monoclinic GeSi5C5Sn (Cm) was studied in PBEsol, where its heat of formation equals 0.21 eV/atom.